Simulation summary

Mg₃HfPd₄(110) surface in P4/mmm, thickness t = 6.9 Å by PBEsol → surface energy 1.34 J/m²
HfRhNiZn(100) surface in I4̄m2, thickness t = 10.1 Å by HSE06 (remark: doubtful: it includes the strain energy of another functional's geometry) → surface energy 2.04 J/m²
orthorhombic GdTiO₃(001) surface, thickness t = 5.3 Å by PBEsol → surface energy 1.34 J/m²
Ru2Ir2CuAl3 in R-3m, (11-20) surface, 8.4 Å film by PET-OMAD-S (machine-learned potential) → surface energy 2.25 J/m²
disilicon carbide(110) surface in I4₁/amd, thickness t = 6.9 Å by HSE06 (remark: doubtful: it includes the strain energy of another functional's geometry) → surface energy 2.20 J/m²
La₂Y₃(101̄1) surface in R3̄m, thickness t = 9.3 Å by r2SCAN → surface energy 1.03 J/m²
Cu₈Al₃(100) surface in C2/m, thickness t = 4.0 Å by r²SCAN+D3(BJ) (remark: doubtful: it includes the strain energy of another functional's geometry) → surface energy 2.27 J/m²
zinc metatitanate(010) surface in Cmc2₁, thickness t = 13.7 Å by HISS (remark: doubtful: it includes the strain energy of another functional's geometry) → surface energy 0.51 J/m²
LaAu₂(110) surface in Imma, thickness t = 3.9 Å by HSE06 (remark: doubtful: it includes the strain energy of another functional's geometry) → surface energy 0.99 J/m²
NbRuGe(112̄0) surface in P6̄m2, thickness t = 8.5 Å by PBEsol → surface energy 2.53 J/m²
Bi3InSe6 in P21/m, (010) surface, 6.2 Å film by PBEsol → surface energy 0.31 J/m²
Ti3MoRh2 in P4/mmm, (110) surface, 8.8 Å film by LDA (remark: doubtful: it includes the strain energy of another functional's geometry) → surface energy 2.58 J/m²